Formula  Space group  Method  Result
VMo2TaSe8  P3m1, trigonal  r2SCAN+rVV10  density 6.905 g/cm³; mean distance to the nearest neighbour 2.540 Å; lattice constant a 3.357 Å; lattice constant c 26.01 Å; mean distance from the Se site to its 3 nearest neighbours 2.540 Å
Mo7Cu  I4/mmm, tetragonal  DFT (r2SCAN)  density 9.960 g/cm³; mean distance to the nearest neighbour 2.688 Å; lattice constant a 4.443 Å; lattice constant c 12.42 Å; mean distance from the Mo site to its 8 nearest neighbours 2.708 Å